Calculated properties

Mg1 Sn4 in No. 139 was studied in DFT (r2SCAN), where its Re ε$_{r}$ at 633 nm wavelength equals 3.8 and its imaginary part of the dielectric function at 633 nm equals 19. Within r2SCAN+rVV10, C$_{10}$H$_{9}$ClN$_{2}$O$_{4}$ in No. 4 is found to have an E(VB) − E(VB−1) of 0.00 eV. Within DFT (r2SCAN), Ge2 La1 Sr1 in No. 26 is found to have a Ge 4p electron count per atom (filled states) of 3.1 and a centre of gravity of the occupied Ge 4p states with respect to the Fermi energy of -2.41 eV. Within hybrid DFT (HSE06), I1 Li1 O6 Pd1 in No. 163 is found to have a calculated minimum direct band gap of 3.41 eV, a calculated E$_{g}$^SOC of 3.39 eV and a calculated direct band gap with SOC of 3.42 eV. Hf4 N2 Sn1 Zn1 in No. 187 was studied in DFT (r2SCAN), where its product of resistivity and electron mean free path along the least favourable axis equals 70.2 ×10⁻¹⁶ Ω m². Au2 Cu4 Pt1 in No. 139 was studied in DFT (r2SCAN), where its shortest Cu–Au distance equals 2.63 Å and its shortest Pt–Cu distance equals 2.63 Å. Ga1 N2 Pd1 Ti6 in No. 225 was studied in DFT (r2SCAN), where its V$_{zz}$(N) equals 0.00 ×10²¹ V/m². Within DFT (r2SCAN), Bi1 O8 Sr6 in No. 225 is found to have an unscreened plasma frequency of 1.23 eV, an rms electron group velocity at E$_{F}$ of 2.19 ×10⁵ m/s, a bulk resistivity × electron mean free path of 82.0 ×10⁻¹⁶ Ω m² and a transport spin polarisation of -31 %.